DFT results

compound, space group, system, theory, calculated band-gap energy [eV], experimental value
GaGeP, P3m1, -, MS-PBEl, 0.95, -
BaMoO4, I41/amd, -, hybrid DFT (HSE06), 5.37, "BaMoO4 (scheelite, I41/a): optical gap 4.5 eV (powder, ball-milled 5 h at 500 rpm, crystallite size 24 nm, UV-Vis absorption)"
Ca2Rh3Ni, R-3m, -2% uniaxial strain along [1-100], DFT-PBEsol, 0.00, -
Ge3Si, P3m1, "+2% (0001) biaxial strain, out-of-plane dimension fixed", N12-SX, 0.48, -